Computed values

TiGaSb [Fdd2], (100) surface, 6.7 Å film / DFT-PBE / mean nearest-neighbour (NN) spacing 2.703 Å / extent of the slab's atomic coordinates along the surface normal 5.766 Å / smallest interatomic separation 2.627 Å
Al6CuRu2 [C2/m, #12], (100) slab, 4.2 Å slab / DFT-r2SCAN / mean nearest-neighbour (NN) spacing 2.560 Å / extent of the slab's atomic coordinates along the surface normal 2.715 Å / smallest interatomic separation 2.550 Å